Computed values

the reaction CH3C(CH)O* → CH3C(C)O* + H* on Mo(321) was studied in rev-vdW-DF2 (remark: this method missed its lab check), where its forward activation barrier from the adsorbed reactant equals 0.32 eV.
Within RPBE//rev-vdW-DF2, CH<sub>3</sub>N(CH)NH<sub>2</sub>* dissociation into CH<sub>3</sub>NCH* and NH<sub>2</sub>* on Ru(0001) is found to have a forward activation barrier from the adsorbed reactant of 0.19 eV.
the elementary step CH<sub>3</sub>CH<sub>2</sub>OH* → CH<sub>3</sub>CH<sub>2</sub>O* + H* on CO-covered Rh(111) with 9.9 preadsorbed CO per nm² (cell cross-section 1.01 nm^2) was studied in optB88-vdW//rev-vdW-DF2 (remark: the same calculation in rev-vdW-DF2 missed its lab check on clean surfaces' barriers), where its forward activation barrier from the adsorbed reactant equals 1.32 eV, its activation energy of the reverse reaction from the separately adsorbed products equals 0.87 eV, its E<sub>TS</sub> relative to the gas-phase reactant equals 0.48 eV and its coverage-induced shift of the transition-state energy from its clean-surface value, both relative to the gas phase equals 0.44 eV.